Within DFT-r2SCAN, PdPtGe2 (space group P-3m1) is found to have a 4p orbital population per Ge atom (occupied states) of 2.6 and a band center ε_4p − EF of occupied Ge states of -3.91 eV.